Crystal & Case & Theory & Remark & Result \\
\hline
gaseous ZnEt(OSiH3) & name: ethyl(siloxo)zinc & G0W0@ωB97X-D3(BJ)//ωB97X-D3(BJ) & not checked against measurements & ionization energy of occupied level 8, counted from the highest, degenerate levels grouped 13.8 eV; ionization energy of occupied level 9, counted from the highest, degenerate levels grouped 14.7 eV; ionization energy of occupied level 10, counted from the highest, degenerate levels grouped 15.3 eV; ionization energy of occupied level 11, counted from the highest, degenerate levels grouped 16.6 eV; ionization energy of occupied level 12, counted from the highest, degenerate levels grouped 17.4 eV; ionization energy of occupied level 13, counted from the highest, degenerate levels grouped 18.2 eV \\
gaseous AlClBr2 & name: dibromochloroaluminium & G0W0@ωB97X-D3(BJ)//ωB97X-D3(BJ) & not checked against measurements & ionization energy of occupied level 8, counted from the highest, degenerate levels grouped 15.5 eV; ionization energy of occupied level 9, counted from the highest, degenerate levels grouped 24.5 eV; ionization energy of occupied level 10, counted from the highest, degenerate levels grouped 25.5 eV \\
gaseous InHBr2 & name: dibromohydridoindium & G0W0@ωB97X-D3(BJ)//ωB97X-D3(BJ) & not checked against measurements & ionization energy of occupied level 8, counted from the highest, degenerate levels grouped 26.0 eV \\
gaseous SnOI2 & name: diiodooxotin & G0W0@ωB97X-D3(BJ)//ωB97X-D3(BJ) & not checked against measurements & ionization energy of occupied level 8, counted from the highest, degenerate levels grouped 12.4 eV; ionization energy of occupied level 9, counted from the highest, degenerate levels grouped 15.6 eV; ionization energy of occupied level 10, counted from the highest, degenerate levels grouped 21.9 eV; ionization energy of occupied level 11, counted from the highest, degenerate levels grouped 22.4 eV; ionization energy of occupied level 12, counted from the highest, degenerate levels grouped 26.7 eV \\